Computed values

Calculations on ulexite (NaCaB5O6(OH)6·5H2O) with PBE0, Reuss's bound, as under hydrostatic pressure yield a bulk modulus of 32 GPa.